Calculated properties

## NbPt3Al2 (P4/mmm), (110) surface, 8.0 Å film
r²SCAN results
electron work function: 4.68 eV

## In2Ga2PSb3 (P3m1)
GGA-PBEsol results
calculated occupied-unoccupied gap: 0.000 eV

## Y2TeS (R3m), P substituting for Te, 1 in 13
GGA-PBEsol results
substitution energy: 0.14 eV

## Sc2CoIn (P4/mmm), (110) surface plane, 8.9 Å slab
DFT-LDA results
electron work function: 3.57 eV

## Ni8ZnHg5Ge2 (Amm2)
PET-OMat-S (machine-learned potential) results
highest zone-center phonon frequency of the computed cell: 217.4 1/cm

## Au2AgInSb (P3m1), Ag(Sb)[0], calculated in a cell of 30 atoms
optB88-vdW results
D(E) averaged from about 0.4 eV below to about 0.4 eV above EF: 0.348 states/eV per atom

## Ta2Ru5Al3 (P-1), Si(Al) (site 1 of 2), 1 out of 9
PET-MAD-S 1.6 (machine-learned potential) results
substitution energy: 0.27 eV

## W2TiMoTe8 (P1), Te(W)[0], calculated in a cell of 24 atoms
r2SCAN+rVV10 results
average outward relaxation of the first-neighbor shell around the defect: 0.306 angstrom
largest displacement of a host atom: 0.721 angstrom

## Co3RhAs4P4 (P1)
GGA-PBEsol results
lowest photon energy hν with α ≥ 10 μm⁻¹: 0.976 eV
reflectivity at 589 nm: 51.70 %
refractive index at a wavelength of 589 nm: 5.439
optical constant k at λ = 589 nm: 1.892
refractive index at a wavelength of 193 nm: 1.380
optical constant k at λ = 193 nm: 2.570

## Ca3ZnO4 (Cmmm), Va(O)[0] (next to 5 Ca and 1 Zn), 32-atom cell, μi = μi(pure element)
HSE results
remark: doubtful: it includes the strain energy of another functional's geometry
formation energy E_f: 5.98 eV

## Y6Sb2As3Te (P-1), Sb(As)[0] (site 1 of 2), 36-atom cell, μi = μi(pure element)
HSE results
remark: doubtful: it includes the strain energy of another functional's geometry
formation energy E_f: 0.98 eV

## Co7NiSiGe3 (Pm), Ga(Ge) (site 3 of 3), 1 out of 6
GGA-PBEsol results
D(E) averaged from about 0.4 eV below to about 0.4 eV above EF: 1.035 states/eV per atom
near-EF spin polarization: -15.89 %
net spin magnetic moment per cell: 5.471 μB
largest single-site spin moment (m_max): 0.571 μB

## TiSi2C3 (Cm), Bi(Si) (site 1 of 4), 1 out of 16
r²SCAN results
net spin magnetic moment per cell: 1 μB
largest single-site spin moment (m_max): 0.112 μB

## Ca3Ag2 (P4/mbm), (100) surface, 4.0 Å film
GGA-PBEsol results
surface formation energy: 0.75 J/m2

## VW2Si6 (C222), (001) surface, 12.9 Å film
HISS results
remark: doubtful: it includes the strain energy of another functional's geometry
surface formation energy: 2.48 J/m2

## chalcopyrite CuAlSe2 (I-42d)
HSEsol results
calculated largest energy gap near the Fermi level: 2.288 eV
calculated occupied-unoccupied gap: 2.288 eV
measured: band gap = 2.67 eV (chalcopyrite, 298 K)

## Y4C5 (Pbam), Si(C) (site 3 of 3), 1 out of 20
PET-OMAD-S (machine-learned potential) results
substitution energy: 1.76 eV

## Mg2CdHgTe4 (I-4)
PET-OMAD-S (machine-learned potential) results
cell volume per atom: 33.9 A^3/atom

## MgZr2Au3 (P4/mmm), (110) surface plane, 8.7 Å slab
r2SCAN+D3(BJ) results
electron work function: 3.89 eV

## Pd3Au4 (Immm), (010) surface plane, 5.9 Å slab
MS0 results
D(E) averaged from about 0.2 eV below to about 0.2 eV above EF: 0.751 states/eV per atom

## Mo3Te4 (R-3), B(Te) (3-fold site), 1 out of 16
r²SCAN results
cell length a: 10.32 angstrom
lattice constant c: 12.03 angstrom
mean dopant–neighbour distance over the 3 closest atoms: 2.058 angstrom
volumetric strain based on volume per atom: -0.352 %

## Cu2NiAsS4 (I-42m), (100) surface plane, 13.0 Å slab
HSE results
remark: doubtful: it includes the strain energy of another functional's geometry
surface formation energy: 0.27 J/m2

## Ag2CuSn (P4/mmm), Pd(Cu), 1 out of 8
r²SCAN results
cell length a: 4.030 angstrom
lattice constant c: 4.286 angstrom
mean dopant–neighbour distance over the 12 closest atoms: 2.934 angstrom
volumetric strain based on volume per atom: 0.330 %

## PtAg3 (Pm-3m)
GGA-PBEsol results
remark: doubtful
D(E) averaged from about 0.4 eV below to about 0.4 eV above EF: 0.307 states/eV per atom